Computed values

tetragonal BaIrAgIn$_{2}$ intermetallic (P4/mmm, no. 123) by r²SCAN -> ε$_{2}$ at 0.5 eV excluding the intraband (Drude) term 5.1, ε$_{2}$ at 0.75 eV excluding the intraband (Drude) term 2.6, ε$_{2}$ at 1 eV excluding the intraband (Drude) term 3.3, ε$_{2}$ at 1.25 eV excluding the intraband (Drude) term 7.2, ε$_{2}$ at 1.5 eV excluding the intraband (Drude) term 9.3, ε$_{2}$ at 2 eV excluding the intraband (Drude) term 12
rhombohedral sodium calcium iridium oxide (NaCa$_{3}$IrO$_{6}$) (R-3c, no. 167) by r²SCAN -> net spin moment 0.00 Bohr magnetons per atom
tetragonal Ti$_{2}$Pd$_{2}$Ag$_{2}$InAl (P-4m2, no. 115) by r²SCAN -> mean atoms-in-molecules (AIM) charge on Ti 1.42 e, mean atoms-in-molecules (AIM) charge on Pd -1.40 e, mean atoms-in-molecules (AIM) charge on Ag -0.81 e, mean atoms-in-molecules (AIM) charge on In 0.16 e, mean atoms-in-molecules (AIM) charge on Al 1.41 e
monoclinic scandium chromium carbide (Sc$_{2}$Cr$_{2}$C$_{3}$) (C2/m, no. 12) by r²SCAN -> Sc-site V$_{zz}$ -3.74 ×10²¹ V/m², EFG asymmetry (Sc) 0.52, magnitude of C$_{Q}$(Sc) 19.9 MHz, position of the highest-frequency peak in the scandium NQR spectrum 4.14 MHz, Cr-site V$_{zz}$ -3.76 ×10²¹ V/m², EFG asymmetry (Cr) 0.46
monoclinic cesium thorium oxide (Cs$_{2}$ThO$_{3}$) (C2/m, no. 12) by HSE06 -> calculated E$_{g}$^dir 4.41 eV, calculated SOC-corrected band gap 4.24 eV, calculated direct gap E$_{g}$,dir with spin-orbit coupling included 4.30 eV
MgZrIn2 (Cmmm) by r²SCAN -> CIELAB lightness 80, redness (a*) -2, colour coordinate b* -3, C* (CIELAB color) 3
tetragonal lanthanum niobium iridium germanide (La$_{2}$NbIr$_{4}$Ge$_{3}$) (P-4m2, no. 115) by r²SCAN -> CIELAB lightness 73, redness (a*) 0.00, colour coordinate b* -3, C* (CIELAB color) 3
triclinic barium gallium fluoride (Ba$_{2}$GaF$_{8}$) (P-1, no. 2) by r²SCAN -> closest Ga–F contact distance 1.87 Å, F–F nearest-neighbor distance 2.43 Å, closest Ba–F contact distance 2.65 Å